{"compound": "HfGeO4", "space_group": "I41/a", "method": "vdW-DF2", "elastic stiffness coefficient c33 [GPa]": 268, "elastic stiffness coefficient c44 [GPa]": 69.0, "elastic stiffness coefficient c66 [GPa]": 103}
{"compound": "CGeTi2 MAX phase", "space_group": "P6_3/mmc, #194", "method": "vdW-DF3-opt2", "elastic stiffness coefficient c33 [GPa]": 301, "elastic stiffness coefficient c44 [GPa]": 124, "elastic stiffness coefficient c66 [GPa]": 107}